Computed values

## Pr2Al2Ge (space group Immm)
r2SCAN results
remark: 4f moments left out
magnetic moment: 0.15 μB per atom

## Ti₈Sb (space group I4/mmm)
r2SCAN results
magnetic moment: 0.00 μB per atom

## příbramite (CuSbSe₂) (space group Pnma)
r2SCAN+D4 results
magnetic moment: 0.00 μB per atom

## K4SnSe4 (space group Pnma)
r2SCAN+rVV10 results
magnetic moment: 0.00 μB per atom

## rutile HfO₂
r2SCAN+rVV10 results
magnetic moment: 0.00 μB per atom

## wurtzite-derived Zn₂SbN₃
HSE06 results
magnetic moment: 0.00 μB per atom

## TmCuAgIn (space group F-43m)
r2SCAN results
remark: 4f moments left out
magnetic moment: 0.00 μB per atom

## AgMg2InSe4 (space group Cm)
r2SCAN+rVV10 results
magnetic moment: 0.00 μB per atom